With PBEsol+DMFT, we obtain for CrPt₄ [P1̄, triclinic] ((100) biaxial strain, ε = -3.6%) a computed band gap of 0.00 eV.
With rev-vdW-DF2, we obtain for Zr₅SnN₈ [F4̄3m, cubic] a computed band gap of 0.96 eV.
With LDA (VWN), we obtain for rock-salt neptunium monoselenide a computed band gap of 0.00 eV.
Calculations on Ag [Fm-3m] (+1.5% biaxial strain in the (110) plane, other dimensions held) with PBEsol yield a computed band gap of 0.00 eV. When unstrained Ag (Fm-3m) is measured, the band gap is 0 eV (a metal, no gap).
Calculations on HfTi₇N₈O₄ [Imm2, orthorhombic] with HSE06 yield a computed band gap of 1.81 eV.
Calculations on Ba₇Sb₃N₂ [I4/mmm, tetragonal] (at 1.5 GPa) with r²SCAN yield a computed band gap of 0.00 eV.
With LDA (VWN), we obtain for NiAs-type niobium(II) sulfide [P6₃/mmc, hexagonal] (at 7.5 GPa) a computed band gap of 0.00 eV.
Calculations on Ba₂Cd₂Sb₂O [I4/mmm, tetragonal] with r²SCAN yield a computed band gap of 0.00 eV.